CsSc16Hf6Te36 (R3)
functional: r2SCAN+rVV10
cell volume per atom: 30.7 Å³ per atom

tetragonal BaO2 (I4/mmm, tetragonal)
functional: DFT-r2SCAN
density: 5.65 g/cm3
E_compound − E_competing phases: -208 meV atom⁻¹
E_coh: 4.66 eV atom⁻¹
observed: density = 5.43 g/cm³ (tetragonal)

Ba2AuO3 (C2/m)
functional: r2SCAN+rVV10
E_form: -2.13 eV atom⁻¹

orthorhombic BeGaB3O7 (Pnna, orthorhombic)
functional: DFT-HSE06
computed electronic band gap: 6.38 eV